Computed values

formula, space group, case, method, remark, highest-frequency Γ mode without LO–TO splitting [cm-1]
tetragonal ScZrTaO₆, P4₂nm, biaxially strained by -2.4% in the (001) plane, DFT-HSE06, without LO-TO splitting, 879